Computed values

DFT-LDA gives CsPbClBr2 (P4/mmm) (-4.5% uniaxial strain along [100]) a cell volume per atom of 36.3 Å³/atom.
DFT-LDA predicts that MgSn5O6 (P4mm, no. 99) has a calculated lowest direct band-gap energy E_dir of 1.361 eV.
DFT (PBE) predicts that Cu2ClBr (P3m1) (+1.6% biaxial strain in the (0001) plane) has a cell volume per atom of 22.3 Å³/atom.
DFT (PBEsol) predicts that CaHCl (calcium hydride chloride) (P6_3/mmc, no. 194) has a lowest zone-center optical phonon frequency (negative if imaginary) of 119.1 cm-1.
DFT (PBE) gives Li2MnV3O8 (R3m, no. 160) (remark: doubtful: the gap is so narrow that the bands may be inverted) an effective mass of electrons of 1.74 m_e.
DFT-LDA predicts that Hg2PCl (R3m, no. 160) has a density of states within about 0.2 eV of the Fermi energy of 0.142 states/eV per atom.
PBE+D3 predicts that Sn3Si (P3m1) has a cell volume per atom of 31.9 Å³/atom.
DFT-LDA predicts that D022 niobium trialuminide has a mass density of 4.714 g/cm^3, a nearest-neighbor distance averaged over all atoms of 2.682 Å, a lattice parameter a of 3.794 Å, a c-axis length of 8.510 Å and an average of the 12 shortest interatomic distances from the Nb site of 2.794 Å. Measurements on it find a = 3.844, c = 8.605 Å (D022). Measurements on NbAl3 (DO22, I4/mmm) find a density of 4.5 g/cm³ (approximate).
DFT (PBEsol) predicts that FeSe (P63/mmc) (-1.5% uniaxial strain along [1-100]) has an average Poisson strain of 0.500 %.
DFT (PBE) gives ordered AlAs0.25Sb0.5P0.25 (Pm, no. 6) a cell volume per atom of 26.0 Å³/atom.
DFT (PBE) gives Pb2SnTiO6 (P4/mmm, no. 123) a mass density of 8.506 g/cm^3, a nearest-neighbor distance averaged over all atoms of 2.164 Å, a lattice parameter a of 5.706 Å, a c-axis length of 4.059 Å and an average of the 6 shortest interatomic distances from the Sn site of 2.053 Å.
DFT (PBEsol) predicts that Sr2TiSnO6 (Fm-3m) has a cell volume per atom of 12.6 Å³/atom.